[AM05] Ge3Si3C8 (space group R3m): ΔE_f = 0.37 eV atom⁻¹
[r2SCAN-L] SrIn6Ga2 (space group P4/mmm), Pb on the Ga site, sublattice concentration 1/8 (remark: doubtful): density of electronic states g(E) within roughly 0.4 eV on either side of the Fermi level = 0.419 states/eV per atom
[DFT-HSE06] ZrTiMoPd (space group F-43m) (remark: doubtful: it includes the strain energy of another functional's geometry): ΔE_f = -0.37 eV atom⁻¹
[DFT-HSE06] Mo2NiAl5 (space group P4/mmm), neutral Ni-on-Al antisite (next to 8 Al and 4 Mo), 32-atom cell: density of electronic states g(E) within roughly 0.4 eV on either side of the Fermi level = 0.452 states/eV per atom